| Crystal | Symmetry | Functional | Result |
|---|---|---|---|
| trigonal ordered HfSe0.5S1.5 | P-3m1, trigonal | r²SCAN+rVV10 | shortest Hf–S bond length 2.54 angstrom; shortest Hf–Se bond length 2.66 angstrom |
| orthorhombic CuPd5Y6 | Cmmm, orthorhombic | r2SCAN meta-GGA | shortest Y–Pd bond length 3.01 angstrom; shortest Y–Cu bond length 3.02 angstrom |
| rhombohedral Fe2MgCu3O8 | R-3m, rhombohedral | r²SCAN+U | shortest Fe–O bond length 1.88 angstrom; shortest Cu–O bond length 1.99 angstrom; shortest Mg–O bond length 2.05 angstrom |
| C10H16CdN6NiO2 | C2/c | r²SCAN+rVV10 | shortest N–H bond length 1.02 angstrom; shortest C–H bond length 1.09 angstrom; shortest C–N bond length 1.16 angstrom; shortest C–O bond length 1.41 angstrom; shortest Ni–C bond length 1.83 angstrom; shortest Cd–N bond length 2.33 angstrom |
| cubic In12Mn | Im-3, cubic | r2SCAN meta-GGA | shortest Mn–In bond length 3.11 angstrom |
| tetragonal Al5FeMn4 | P4/mmm, tetragonal | r2SCAN meta-GGA | shortest Fe–Al bond length 2.62 angstrom; shortest Mn–Al bond length 2.65 angstrom |
| Sc2AlGe | P21/m | r2SCAN meta-GGA | shortest Al–Ge bond length 2.55 angstrom; shortest Sc–Ge bond length 2.81 angstrom |
| monoclinic AlTlTe2 | C2/m, monoclinic | r²SCAN+rVV10 | shortest Al–Te bond length 2.63 angstrom; shortest Tl–Te bond length 3.39 angstrom |
| monoclinic Pt4BaAs6 | C2/c, monoclinic | r2SCAN meta-GGA | NN As–As separation 2.43 angstrom; shortest Pt–As bond length 2.46 angstrom; shortest Ba–Pt bond length 2.97 angstrom |
| Mg8RhBi2 | C2/m | r2SCAN meta-GGA | shortest Mg–Rh bond length 2.76 angstrom; NN Mg–Mg separation 2.82 angstrom; shortest Mg–Bi bond length 2.92 angstrom |
| trigonal Sc3Sb2S | P-3m1, trigonal | r2SCAN meta-GGA | shortest Sc–S bond length 2.70 angstrom; shortest Sc–Sb bond length 2.90 angstrom |
| monoclinic Li4GeIrO6 | C2, monoclinic | r2SCAN meta-GGA | shortest Ge–O bond length 1.90 angstrom; shortest Ir–O bond length 1.97 angstrom; shortest Li–O bond length 2.05 angstrom |
| orthorhombic WPaKO6 | Imma, orthorhombic | r2SCAN meta-GGA | shortest W–O bond length 1.91 angstrom; shortest Pa–O bond length 2.15 angstrom; shortest K–O bond length 2.90 angstrom |
| ZrV4B2 | Cmmm | r2SCAN meta-GGA | NN B–B separation 1.78 angstrom; shortest V–B bond length 2.33 angstrom; shortest Zr–B bond length 2.58 angstrom |
| BaCu2(AsO4)2 | P-1 | r2SCAN meta-GGA | shortest As–O bond length 1.69 angstrom; shortest Cu–O bond length 1.89 angstrom; shortest Ba–O bond length 2.78 angstrom |
| rhombohedral CdO | R3m, rhombohedral | r2SCAN meta-GGA | shortest Cd–O bond length 2.19 angstrom |
| monoclinic C8H10O4 | P2_1/c, monoclinic | r²SCAN+rVV10 | shortest H–O bond length 1.02 angstrom; shortest C–H bond length 1.08 angstrom; shortest C–O bond length 1.24 angstrom; NN C–C separation 1.36 angstrom |
| Ag2TaV2S6 | P-1 | r2SCAN meta-GGA | shortest V–S bond length 2.38 angstrom; shortest Ag–S bond length 2.42 angstrom; shortest Ta–S bond length 2.43 angstrom |
| K2LiMnO4 | C2/m | r²SCAN+U | shortest Mn–O bond length 1.69 angstrom; shortest Li–O bond length 1.93 angstrom; shortest K–O bond length 2.64 angstrom |
| rhombohedral CrV3Ti2 | R-3m, rhombohedral | r2SCAN meta-GGA | shortest V–Cr bond length 2.46 angstrom; shortest Ti–V bond length 2.87 angstrom |
| AgMn(IO3)4 | P-1 | r²SCAN+rVV10 | shortest I–O bond length 1.80 angstrom; shortest Mn–O bond length 1.90 angstrom; shortest Ag–O bond length 2.39 angstrom |
| trigonal Cu2Mg3 | P-3m1, trigonal | r2SCAN meta-GGA | shortest Mg–Cu bond length 2.60 angstrom |
| Ca2ZnN | Cmcm | r2SCAN meta-GGA | shortest Ca–N bond length 2.38 angstrom; NN Zn–Zn separation 2.63 angstrom |
| orthorhombic GaCsH2 | Pnma, orthorhombic | r2SCAN meta-GGA | shortest Ga–H bond length 1.65 angstrom; shortest Cs–H bond length 3.15 angstrom |